Computed values

La3Y3P2As4 (C2) was studied in r²SCAN, where its volume per atom equals 26.6 A^3/atom.
Nb_Ta in TaMoSi2C4 (P3m1) (1 of 4 replaced) was studied in GGA-PBEsol, where its unit cell dimension a equals 3.132 Å, its cell length c equals 11.02 Å, its average nearest-neighbor distance at the 4-coordinate dopant site equals 2.086 Å and its volume change per atom equals -0.064 %.
The (11-20) surface of Cd3Zn2S2Se3 (R3m) (6.1 Å film) was studied in HSEsol (remark: doubtful: it includes the strain energy of another functional's geometry), where its specific surface energy equals 0.40 J m-2.
Within r²SCAN, Zr_Ti in TiCoAl (I4mm) (1 of 9 replaced) is found to have a substitutional energy of 0.37 eV.
Within LDA, PtCoO2 (R-3m) is found to have a D(E) averaged from about 0.4 eV below to about 0.4 eV above EF of 0.326 states/eV per atom.
A (100) slab of ScHfSn (approximately 8 Å in thickness, {110}-oriented in the parent tetragonal frame, zirconium in place of the outermost scandium) was studied in LDA, where its D(E) averaged from about 0.2 eV below to about 0.2 eV above EF equals 1.142 states/eV per atom.
Within GGA-PBEsol, the (1 0 0) facet of Sc4TiN4 (I4/m) (7.0 Å thick film) is found to have a D(E) averaged from about 0.2 eV below to about 0.2 eV above EF of 0.469 states/eV per atom.
The (1 0 0) facet of V6Mo (C2/m) (13.3 Å thick film) was studied in LDA, where its D(E) averaged from about 0.2 eV below to about 0.2 eV above EF equals 1.475 states/eV per atom.
As measured, undoped ZnIn2S4 (phase not stated) has a band gap of 2.96 eV (single crystal, 80 K, cathodoluminescence). Hg substituting for In (6-fold site) in hexagonal ZnIn2S4 (P-3m1) (1 in 12) was studied in r2SCAN+rVV10 (remark: doubtful: the moment doesn't fit the electron count, so bands are partly filled on this k-mesh), where its theoretical largest Eg near the Fermi energy equals 0.317 eV and its theoretical energy gap between occupied and unoccupied states equals 0.000 eV.
A (111) film of EuPd3 (about 7 Å thick) was studied in HSE03, where its electron work function equals 3.60 eV.
Within HSE, Ag_Ir (next to 6 Ir and 6 Ta) in Ta4Ir5 (I4/mmm) (1 of 15 replaced) is found to have a substitutional energy of 3.02 eV.
Within optB88-vdW, P_S (next to 3 Hf) in HfTaS2Se2 (P3m1) (1 of 8 replaced) is found to have a D(E) averaged from about 0.4 eV below to about 0.4 eV above EF of 0.385 states/eV per atom.